Computed values

the reaction Ru(Me-amd)2(CO)2* → Ru(Me-amd)(CO)2* + Me-amd* on Ru(10-15) precovered with 1.8 Me-amd per nm² (1.69 nm² cell, Me-amd: N,N'-dimethylacetamidinate) was studied in optB88-vdW//rev-vdW-DF2 (remark: the same calculation in rev-vdW-DF2 missed its lab check on clean surfaces' barriers; the barrier may be far too high, as the path may not begin at the reactant's lowest pose; it binds differently on the clean surface), where its E_TS(covered) − E_TS(clean), both relative to the gas phase equals 1.76 eV.

the reaction Rh(EtCp)(cod)* → Rh(cod)* + (EtCp)* on Rh(211) precovered with 7.3 CO per nm² (1.78 nm² cell, cod: 1,5-cyclooctadiene) was studied in rev-vdW-DF2 (remark: this method missed its lab check on clean surfaces' barriers; the clean surface was searched harder than the layer), where its E_TS(covered) − E_TS(clean), both relative to the gas phase equals 1.42 eV.

the reaction Ir(MeCp)(chd)* → Ir(cyclo[CH2CHCHCHCHCH])(MeCp)* + H* on Ir(111) precovered with 5.6 CO per nm² (1.61 nm² cell, chd: 1,3-cyclohexadiene) was studied in RPBE//rev-vdW-DF2 (remark: it binds differently on the clean surface), where its E_TS(covered) − E_TS(clean), both relative to the gas phase equals 0.20 eV.

the surface reaction Mo(CH₂CHCHCH₂)₃_ads → Mo(CH₂CHCHCH₂)₂(CH₂CHCCH₂)_ads + H_ads on Mo(110) with 9.1 × 10¹⁴ cm⁻² of preadsorbed CO (surface cell area 1.75 nm²) was studied in rev-vdW-DF2 (remark: this method missed its lab check on clean surfaces' barriers; it binds differently on the clean surface), where its E_TS(covered) − E_TS(clean), both relative to the gas phase equals 5.80 eV.